In3GaAs2Sb2 (space group Amm2); r²SCAN; longest center-to-vertex distance in the In coordination polyhedron: 2.800 Å
tetragonal Hf4Pd2AgAu5 (space group I4mm, #107), I4mm chemical order, 10% hetero-pairs; PBEsol; density of states N(E) averaged over approximately E_F ± 0.4 eV: 0.340 states/eV per atom; ΔE relative to the I4mm ordered structure (40% unlike pairs): 5.925 meV/atom
KLiTlP (space group R3m); PET-OMAD-S (machine-learned potential); V/N: 26 Å3/atom
rhombohedral BSiPN4 (space group R3, #146); r²SCAN; directional harmonic mean hole mass ⟨1/m_h*⟩⁻¹: 1.162 m_0